| crystal | symmetry | case | theory | remark | result |
|---|---|---|---|---|---|
| molybdenum monocarbide | P-6m2, hexagonal | Sn substituting for Mo (Sn_Mo), element-rich limits at μi = μi(pure element) or where a vacancy formation energy reaches zero, other compounds neglected | PBEsol on r²SCAN geometries | not checked against measurements | heat of solution of bulk tin at the Mo-rich limit 5.32 eV; heat of solution of bulk tin at the C-rich limit 4.87 eV |
| aqueous cleavage of the Si-C bond of Si(OH)F2-CH2SiH3 (a cluster model of SiC or SiCO) by water (helped by ethylenediamine) | - | 3 additional explicit water molecules, 1 M etchant, associative mechanism | ωB97M-V/SMD//B3LYP-D4 | this method missed its lab check | free energy of the pre-reaction complex with respect to the isolated reactants at 25 °C -8.9 kJ/mol; free energy of TS1 (Si–O formation with H transfer) relative to the isolated reactants at 25 °C 40.7 kJ/mol; free energy of the adduct intermediate relative to the isolated reactants at 25 °C -13.7 kJ/mol; free energy of the second transition state (Si–C bond breaking, 2 hydrogen transfers) with respect to the isolated reactants at 25 °C 117.6 kJ/mol; ΔG(separated reactants → product complex) at 25 °C -88.9 kJ/mol |
| β-Si3N4(0001) with surface group densities of 6.0 nm⁻² for OH and 6.0 nm⁻² for NH | - | etch step (*N)2(*NH)Si(OH) + H2O(g) + H2O(g) → (*N)2Si(OH)2···*NH2 + H2O(g) (H2O adding across the Si-N back bond (to *NH), with a second H2O as the proton's relay), 1.50 nm² slab model | transition-state theory on HSE06-D3(BJ)//r²SCAN+rVV10 with a ωB97M-V cluster correction | r2SCAN+rVV10 missed its lab check on barriers; a higher saddle may lie on the way; the surface is metastable, as it has a lower form | log10 of the forward rate constant (s⁻¹) at 25 °C, starting from the adsorbed reactant -38.2; log10 of the forward rate constant (s⁻¹) at 250 °C, starting from the adsorbed reactant -16.9; log10 of the forward rate constant (s⁻¹) at 600 °C, starting from the adsorbed reactant -5.6 |
| reaction Ir(CH2CHCHCH2)(Cp)* + O* → Ir(cyclo[CCHCHCHCH])(CH2CHCHCH2)* + OH* on Ir(111) | - | - | harmonic transition-state theory on r²SCAN+rVV10//rev-vdW-DF2 | the same calculation in rev-vdW-DF2 missed its lab check on barriers; an adsorbate's ring lies on the surface, and has nearly left its metal; a lower path, on which other bonds change too, may exist | log10 of the reverse rate constant in s⁻¹ at 300 °C, per site at unit coverages -21.6 |